With rev-vdW-DF2, we obtain for the reaction Mo((CH3)3CN)2Cl2* → Mo((CH3)3CN)2Cl* + Cl* on Mo(110) precovered with 11.4 O per nm² (1.75 nm² cell) (remark: this method missed its lab check on clean surfaces' barriers; the layer has a lower arrangement that the search missed; the barrier may be too high, as the path starts above the reactants' lowest state; the layer rearranges into a higher form than its reference, and a lower one may exist) an ETS − E(gas-phase reactant) of -1.17 eV.

Calculations on the reaction CH3CH(CH3)OH* → CH3CH(CH3)O* + H* on Ru(0001) precovered with 0.6 cymene per nm² (1.59 nm² cell, cymene: p-cymene) with rev-vdW-DF2 (remark: this method missed its lab check on clean surfaces' barriers; any barrier to entering the layer is left out) yield an ETS − E(gas-phase reactant) of -0.20 eV.

Calculations on CH3CH2OH(ads) → CH2CH2OH(ads) + H(ads) on Me-amd-precovered (2.5 nm⁻²) Rh(111) (1.57 nm² cell, Me-amd: N,N'-dimethylacetamidinate) with rev-vdW-DF2 (remark: this method missed its lab check on clean surfaces' barriers; any barrier to entering the layer is left out) yield an ETS − E(gas-phase reactant) of 0.05 eV.

With RPBE//rev-vdW-DF2, we obtain for the reaction chd* → cyclo[CH2CHCHCHCHCH]* + H* on Ir(111) precovered with 2.5 Me-amd per nm² (1.61 nm² cell, Me-amd: N,N'-dimethylacetamidinate, chd: 1,3-cyclohexadiene) (remark: any barrier to entering the layer is left out) an ETS − E(gas-phase reactant) of 1.90 eV.